Simulation summary

Crystal; Case; Theory; Remark; Atoms-in-molecules (AIM) charge on the P undergoing attack [e]; Atoms-in-molecules (AIM) charge of the double bond's oxygen [e]; QTAIM charge of the molecule's attacking H atom [e]; Bader charge on the transferred H atom [e]
BPSG with an atomic ratio B:P:Si = 3:2:14 (modeled as Si28B6P4O75); reaction P=O + H2 → P(H)-OH of one molecule with one P=O bond, at one 1.46 Å bond picked for a low transition state, with the attacked P bonded to O at 1.46, O at 1.56, O at 1.57 and O at 1.58 Å, and the double bond's O to 1 P, at the transition state; r2SCAN+rVV10; "the glass is a bond-switching model; other bonds change too; the highest of 2 saddles"; 3.77; -1.41; -0.57; 0.52